compound  space group  functional  magnitude of e²qQ/h at the In site [MHz]  In NQR frequency ν_NQR (highest line) [MHz]  principal component of the electric field gradient at the antimony site [×10²¹ V/m²]  electric field gradient asymmetry η at the antimony nucleus  magnitude of e²qQ/h at the Sb site [MHz]  Sb NQR frequency ν_NQR (highest line) [MHz]
Zn₂InSb₂  I4/mmm  r2SCAN+rVV10  16.6  2.76  -3.74  0.00  49.2  14.8